{"formula": "SiGeS2Se2", "sg": "P1", "xc": "DFT (PBEsol)", "remark": "doubtful: it includes the strain energy of another functional's geometry", "energy relative to the composition-weighted average of GeSSe and SiSSe in their Pc forms [meV/atom]": -5.073}